Computed values

r2SCAN predicts that PtScF7 [P2_1/c] has an electrons per atom (filled shells, Pt 5d) of 7.3, a band centre from the valence band top (filled shells, Pt 5d) of -3.29 eV, an electrons per atom (filled shells, Sc 3d) of 0.9, a band centre from the valence band top (filled shells, Sc 3d) of -4.31 eV, an electrons per atom (filled shells, F 2p) of 5.5 and a band centre from the valence band top (filled shells, F 2p) of -3.55 eV.
r2SCAN predicts that AmGeF7 [P2_1] has an electrons per atom (filled shells, Ge 4p) of 0.7, a band centre from the valence band top (filled shells, Ge 4p) of -7.32 eV, an electrons per atom (filled shells, F 2p) of 5.5 and a band centre from the valence band top (filled shells, F 2p) of -4.91 eV.
r2SCAN+rVV10 gives Cs2Li2HfPo4 [C222] an electrons per atom (filled shells, Cs 5p) of 6.0, a band centre from the valence band top (filled shells, Cs 5p) of -8.89 eV, an electrons per atom (filled shells, Hf 5d) of 2.9, a band centre from the valence band top (filled shells, Hf 5d) of -1.83 eV, an electrons per atom (filled shells, Po 6p) of 4.8 and a band centre from the valence band top (filled shells, Po 6p) of -1.67 eV.
r2SCAN gives Pt2ZrGa [Cmcm] an electrons per atom (filled shells, Ga 4p) of 2.4 and a band centre from the Fermi level (filled shells, Ga 4p) of -4.09 eV.
r2SCAN+rVV10 predicts that ordered BaTe0.5Se0.5 [R-3m] has an electrons per atom (filled shells, Se 4p) of 5.5 and a band centre from the valence band top (filled shells, Se 4p) of -1.24 eV.
r2SCAN gives Ac2CdRuO6 [P2_1/c] an electrons per atom (filled shells, Cd 4d) of 9.9, a band centre from the valence band top (filled shells, Cd 4d) of -8.55 eV, an electrons per atom (filled shells, Ac 6d) of 1.1, a band centre from the valence band top (filled shells, Ac 6d) of -4.46 eV, an electrons per atom (filled shells, Ac 5f) of 0.4 and a band centre from the valence band top (filled shells, Ac 5f) of -4.00 eV.
r2SCAN+rVV10 predicts that LaInPo2 [Amm2] has an electrons per atom (filled shells, La 5d) of 2.0, a band centre from the valence band top (filled shells, La 5d) of -2.86 eV, an electrons per atom (filled shells, La 4f) of 0.2, a band centre from the valence band top (filled shells, La 4f) of -1.71 eV, an electrons per atom (filled shells, In 5s) of 1.4 and a band centre from the valence band top (filled shells, In 5s) of -5.05 eV.
r2SCAN predicts that Sr2InRhO6 [P21/c] has an electrons per atom (filled shells, O 2p) of 5.0 and a band centre from the valence band top (filled shells, O 2p) of -2.67 eV.
r2SCAN predicts that scheelite-type ZrGeO4 has an electrons per atom (filled shells, O 2p) of 5.0 and a band centre from the valence band top (filled shells, O 2p) of -2.48 eV.
r2SCAN gives HfTi2IrAu2Al3 [Amm2] an electrons per atom (filled shells, Hf 5d) of 3.1, a band centre from the Fermi level (filled shells, Hf 5d) of -2.54 eV, an electrons per atom (filled shells, Ti 3d) of 2.8, a band centre from the Fermi level (filled shells, Ti 3d) of -1.63 eV, an electrons per atom (filled shells, Ir 5d) of 8.1 and a band centre from the Fermi level (filled shells, Ir 5d) of -3.50 eV.
r2SCAN predicts that CaRh2Al2 [P4/nmm] has an electrons per atom (filled shells, Rh 4d) of 8.7, a band centre from the Fermi level (filled shells, Rh 4d) of -2.52 eV, an electrons per atom (filled shells, Al 3p) of 2.1 and a band centre from the Fermi level (filled shells, Al 3p) of -3.00 eV.
r2SCAN+U predicts that Ag2CoScF7 [Imma] has an electrons per atom (filled shells, F 2p) of 5.7 and a band centre from the valence band top (filled shells, F 2p) of -4.41 eV.